Simulation summary

HSEsol predicts that trigonal Al2C2Cr3Mo in P3m1 (-0.5% (10-10) biaxial strain) has a density of states N(E) averaged over approximately E_F ± 0.2 eV of 0.327 states/eV per atom, a ΔE vs. the undeformed cell of 0.859 meV per atom and a half-trace of the in-plane stress tensor (compression negative) of -2.455 GPa.

rVV10 gives C10H8I2N2Pt in C2/c (at 6 GPa) a lowest Γ-point phonon frequency excluding acoustic modes (imaginary reported as negative) of 23.61 cm-1.